DFT results

Within r2SCAN, YCaSi₃ [Cmcm, no. 63] is found to have a mean net atomic charge of Ca from Bader analysis of 1.29 e, a mean net atomic charge of Y from Bader analysis of 1.61 e and a mean net atomic charge of Si from Bader analysis of -0.97 e.
Within r2SCAN, Sn₈Au₆Ba [R3̄, no. 148] is found to have a mean net atomic charge of Ba from Bader analysis of 1.31 e, a mean net atomic charge of Au from Bader analysis of -0.95 e and a mean net atomic charge of Sn from Bader analysis of 0.55 e.
In₁₂MgCa₃ [P4/mmm, no. 123] was studied in r2SCAN, where its mean net atomic charge of Ca from Bader analysis equals 1.30 e, its mean net atomic charge of Mg from Bader analysis equals 1.48 e and its mean net atomic charge of In from Bader analysis equals -0.45 e.
Within r2SCAN, Rh₄Zr₃P₄ [Immm, no. 71] is found to have a mean net atomic charge of Zr from Bader analysis of 1.70 e, a mean net atomic charge of Rh from Bader analysis of -0.46 e and a mean net atomic charge of P from Bader analysis of -0.82 e.
MnCdAc₂O₆ [C2/m, no. 12] was studied in r2SCAN+U, where its mean net atomic charge of Cd from Bader analysis equals 1.30 e, its mean net atomic charge of Mn from Bader analysis equals 1.99 e, its mean net atomic charge of Ac from Bader analysis equals 2.28 e and its mean net atomic charge of O from Bader analysis equals -1.31 e.
WLi₂Br₆ [R3̄, no. 148] was studied in r2SCAN+U+rVV10, where its mean net atomic charge of Li from Bader analysis equals 0.91 e, its mean net atomic charge of W from Bader analysis equals 1.85 e and its mean net atomic charge of Br from Bader analysis equals -0.61 e.
Within r2SCAN, Sr6Sn2O [P21/c] is found to have a mean net atomic charge of Sr from Bader analysis of 1.25 e, a mean net atomic charge of Sn from Bader analysis of -2.52 e and a mean net atomic charge of O from Bader analysis of -1.56 e.
PuTlNaCl₆ [P3̄1c, no. 163] was studied in r2SCAN+U, where its mean net atomic charge of Na from Bader analysis equals 0.89 e, its mean net atomic charge of Tl from Bader analysis equals 0.82 e, its mean net atomic charge of Pu from Bader analysis equals 2.31 e and its mean net atomic charge of Cl from Bader analysis equals -0.67 e.